First-principles data

According to r²SCAN on r²SCAN+rVV10 geometries, an O atom (bonded to C; accepting an H bond from O; one of 5 alike) of intact adsorbed dicobalt hexacarbonyl tert-butylacetylene on ZrO₂(1̄11) (monoclinic, hydroxylated, bridging OH at 4.5 nm⁻²) (coverage 0.75 × 10¹⁴ cm⁻²) (remark: at best metastable, as a reacted form is lower) has a Bader atomic charge q(O) in the electronic ground state of -1.18 e and a spread of the O 1s initial-state shifts across like atoms (highest minus lowest) of 0.21 eV.
At the r²SCAN on r²SCAN+rVV10 geometries level, a surface O atom (bonded to 3 Hf, and to Sn of the adsorbate; 0.4 Å below the adsorbate-free surface's top heavy atom) beside intact adsorbed Sn(NMe2)4 on pristine (1̄11) facet of m-HfO₂ (coverage 0.76 × 10¹⁴ cm⁻²) shows a Bader atomic charge q(O) in the electronic ground state of -1.37 e and a Q_Bader of O (final state, incl. core-hole charge) of -0.84 e.
At the r²SCAN on r²SCAN+rVV10 geometries level, an O atom (in C2H6OSSb; bonded to C and Sb; accepting an H bond from O) of the adsorbed product of the step O-Sb(OEt)2* + H2S → O-Sb(OEt)(SH)* + EtOH (earlier: Sb(OEt)3 binds at O-H and loses OEt as EtOH) on α-cristobalite SiO2(101) with 4.9 single silanols per nm² (coverage 0.61 per nm²) (remark: the product may have lower forms) shows a Bader atomic charge q(O) in the electronic ground state of -1.18 e.
According to r²SCAN, a pair made of Ag replacing Zn and a Li interstitial defect in B4 ZnO (charge 0, atom: O with 3 Zn at 1.92 to 1.94 Å and 1 Ag at 2.16 Å, 2.2 Å from the defect) has a ground-state q_Bader(O) of -1.22 e and a Bader charge difference Δq of O (defective minus pristine crystal) of 0.05 e.
According to r²SCAN on r²SCAN+rVV10 geometries, a surface O atom (bonded to 3 La, and to Mo of the adsorbate; 0.8 Å below the adsorbate-free surface's top heavy atom) beside intact adsorbed MoO2Cl2 on hydroxylated (0001) slab of hexagonal La₂O₃ (OH coverage: 10.0 nm⁻²) (coverage 0.83 × 10¹⁴ cm⁻²) (remark: one of several forms of this termination; the surface is metastable, as it has a lower form; partly dissociated, with a bond stretched by over 18%; a bond of the surface opens; a little less sure, as it converged slowly) has a Q_Bader of O (final state, incl. core-hole charge) of -0.76 e.
At the r²SCAN level, Ir replacing Ti in rutile TiO₂ (charge -1, atom: O with 2 Ti at 1.93 Å and 1 Ir at 2.00 Å, 2.0 Å from the defect) shows a ground-state q_Bader(O) of -1.08 e and a Bader charge difference Δq of O (defective minus pristine crystal) of 0.09 e.
At the r²SCAN on r²SCAN+rVV10 geometries level, an O atom (in C4H10GaO; bonded to C and Ga, and to Ga of the surface; accepting an H bond from O) of the adsorbed product of the step O-GaEt2* + N2O → O-GaEt(OEt)* + N2 (earlier: GaEt3 binds at O-H and loses Et as C2H6) on hydroxyl-covered β-Ga₂O₃(010) slab with 5.8 terminal and 5.8 bridging OH per nm² of surface (coverage 0.73 × 10¹⁴ cm⁻²) (remark: the product may have lower forms) shows a Bader atomic charge q(O) in the electronic ground state of -1.22 e, a Q_Bader of O (final state, incl. core-hole charge) of -0.74 e and a Bader electrons gained by the adsorbate upon core-hole creation (overestimates the charge transfer) of 0.24.
According to r²SCAN, a pair made of F replacing O and Zr replacing Y in bixbyite Y₂O₃ (charge state 0, at the Y site coordinated by 6 O at 2.25–2.33 Å) has a Bader charge on a single O atom at 2.1 Å from the defect centre of -1.47 e, a Bader charge on a single O atom at 2.3 Å from the defect centre of -1.47 e, a Bader charge on a single O atom at 2.5 Å from the defect centre of -1.44 e, a Bader charge on a single O atom at 2.7 Å from the defect centre of -1.45 e, a Bader charge on a single Y atom at 2.8 Å from the defect centre of 2.22 e and a Bader charge on a single Y atom at 2.9 Å from the defect centre of 2.21 e.